First-principles data

Compound; Space group; Case; Method; Remark; Result
VTe2; P-3m1; -; DFT-HSE06; doubtful: it includes the strain energy of another functional's geometry; E_form -0.55 eV per atom
InGe; Fd-3m; -; DFT-PBEsol; doubtful; Fermi-surface average of v_F 10.44 10⁵ m/s
Ga4InN5; R3m; -; DFT-PBEsol; -; "polycrystalline shear wave velocity 3.732 km s⁻¹; Debye temperature (elastic) 538.4 K"
Cd5OTe4; I-4m2; -; DFT-HSE06; -; V/N 30.1 Å^3/atom
Sn2TiZr5; I4/mmm; -; DFT-PBEsol; without LO-TO splitting; highest-frequency Γ mode without LO–TO splitting 212 cm^-1
ScY4; I4/m; -; DFT-PBEsol; -; "lowest optical-branch frequency at the BZ center (negative for an imaginary mode) 89.07 cm^-1; 300 K lattice-scattering resistivity in the basal plane 57.51 μΩ cm; c-axis ρ_e-ph at room temperature 41.45 μΩ cm; e-ph coupling constant 0.530; average distance an electron travels between collisions at room temperature 2.536 nm"
AlTlPAs; P-4m2; -; MGGAC; -; calculated minimum direct band gap 1.322 eV
ZnNiRuY2; Imm2; under biaxial strain of -1% in the (001) plane; mBEEF; -; N(E) within ~0.2 eV of E_F 0.593 states/eV per atom
CaTlO6Br; P312; -; DFT-PBEsol; -; "second-order elastic constant C33 100.4 GPa; second-order elastic constant C44 28.98 GPa; isotropic Poisson ratio (VRH) 0.326; speed of sound (longitudinal, polycrystalline) 4.829 km s⁻¹; polycrystalline shear wave velocity 2.453 km s⁻¹; Debye temperature (elastic) 344.6 K"
AuCo3Ca2; R-3m; -; DFT-PBEsol; -; "N(E) within ~0.2 eV of E_F 0.826 states/eV per atom; electron spin polarization in an energy window around E_F -55.28 %; arithmetic mean of the Voigt and Reuss shear moduli 47.16 GPa; Hill-averaged Young's modulus 122.9 GPa; second-order elastic constant C11 173.0 GPa; second-order elastic constant C12 85.32 GPa"
Ba2SrAl2As4; C2/m; on the lattice of Ba2CaAl2As4; DFT-r2SCAN; -; calculated bandgap 0.48 eV
SnCuY3S7; P63; under biaxial strain of +2% in the (0001) plane; DFT-PBEsol; -; "lowest optical-branch frequency at the BZ center (negative for an imaginary mode) 57.71 cm^-1; mean high-frequency relative permittivity 8.537; long-wavelength index of refraction (isotropic average) 2.922; double refraction (n_e − n_o) -0.013"
Mg2PN3; Cmc21; -0.5% uniaxial strain along [001]; HSE06+BSE; -; "exciton binding energy (lowest direct state) 0.582 eV; 589 nm refractive index with excitonic contributions included 2.091"
In5As4Sb; R3m; -; r2SCAN0; -; calculated minimum direct band gap 0.686 eV
AlB2P2As; Imm2; -; DFT-HSE06; -; calculated minimum direct band gap 1.045 eV
F; Cmce; pressurized to 1 GPa; PBEsol+D3(BJ); without LO-TO splitting; highest-frequency Γ mode without LO–TO splitting 925 cm^-1
Pb3Sn2S5; Immm; -; DFT-HSE06; -; calculated minimum direct band gap 0.320 eV
GeSiC; P3m1; pressurized to 6 GPa; DFT (LDA); -; V/N 12.9 Å^3/atom
AuAg2K3Cl6; C2/m; -; DFT-PBEsol; -; K_0 10 GPa
NbCoNiAl; F-43m; -; DFT-r2SCAN; -; lowest optical-branch frequency at the BZ center (negative for an imaginary mode) 178.3 cm^-1
NbIr3; Pm-3m; +3% uniaxial strain along [110]; DFT-PBEsol; -; "N(E) within ~0.2 eV of E_F 0.414 states/eV per atom; Fermi-surface average of v_F 5.945 10⁵ m/s; E_strained − E_unstrained 21.25 meV/atom; axial stress under uniaxial loading (tensile positive) 14.91 GPa"
Y3As2; R-3m; -; DFT-PBEsol; without LO-TO splitting; highest-frequency Γ mode without LO–TO splitting 212 cm^-1
Zn3Mg3GeO8; C2/m; -; DFT-HSE06; -; calculated minimum direct band gap 3.941 eV
Ta3Ni; Pm-3n; on the lattice of Ta3Pd; DFT-PBEsol; -; "N(E) within ~0.2 eV of E_F 1.032 states/eV per atom; largest local spin magnetic moment μ_spin 0.000 μ_B"
SnCdAu2SeTe3; Cm; -; PET-OMAD-S (machine-learned potential); without LO-TO splitting; highest-frequency Γ mode without LO–TO splitting 188 cm^-1
In3GaN4; P3m1; -; DFT-PBEsol; -; "lowest optical-branch frequency at the BZ center (negative for an imaginary mode) 63.97 cm^-1; orientation-averaged phonon thermal conductivity at room temperature 57.56 W/(m K); lattice thermal conductivity perpendicular to the c axis at room temperature 63.32 W/(m K); lattice thermal conductivity κ_L along c at room temperature 46.03 W/(m K); average κ_L at room temperature (isotopically pure) 58.58 W/(m K)"
AuSbS2; Pm; -; BEEF-vdW; without LO-TO splitting; highest-frequency Γ mode without LO–TO splitting 362 cm^-1
Au2PtCuLa2Ge4; C222; -; DFT-r2SCAN; -; E_form -0.69 eV per atom
Mg2CdSTe2; C222; -; rSCAN; doubtful: it includes the strain energy of another functional's geometry; E_form -0.91 eV per atom
La2PtPdP2; P-6m2; -1% biaxial strain in the (0001) plane; PET-OMat-S (machine-learned potential); -; V/N 21.0 Å^3/atom
beta-Ge3N4; P63/m; at 10 GPa; MACE-MPA-0 (machine-learned potential); -; V/N 12.1 Å^3/atom
KICl; Cm; -; DFT-r2SCAN; -; K_0 9 GPa